{"formula": "MnO3Zr", "sg": "R-3", "xc": "SCAN", "largest atomic spin magnetic moment [μB]": 4.490}
{"formula": "anatase HfO2", "sg": "I41/amd", "xc": "DFT (PBEsol)", "static dielectric constant κ": 13, "expt.": "HfO2 (phase not stated): static permittivity = 25 (298 K)"}
{"formula": "HfNi2Si2", "sg": "I4/mmm", "case": "-1.2% biaxial strain parallel to (001)", "xc": "DFT (PBE)", "relative change in the (001) interplanar spacing [%]": 1.277}
{"formula": "sinoite (N2OSi2)", "case": "-1.6% biaxial strain parallel to (001)", "xc": "DFT (PBEsol)", "remark": "doubtful", "orientationally averaged effective hole mass (harmonic average) [m0]": 3.485}